Crystal  System  Functional  Remark  Minimum segregation energy over all sites, relative to an interstitial site in bulk Rh (negative if bound) [eV]
B at the coincidence interface of Rh(111) with Ti(0001)  one solute atom per 1.00 nm², matched at 16:13 surface cells, rotated by 13.9°, Ti strained by 1.6% and 1.6%  GGA-PBEsol  not checked against measurements; an idealized interface, with no sites tried inside the Ti; a lower structure may exist  -0.30